Computed values

bcc W Σ3 (112)[1-10] symmetric tilt grain boundary containing Ag solute (one solute atom per 0.74 nm²) was studied in PBEsol (remark: the same calculation in r2SCAN missed its lab check), where its minimum segregation energy over all sites, relative to a substitutional site in bulk W (negative if bound) equals -0.48 eV.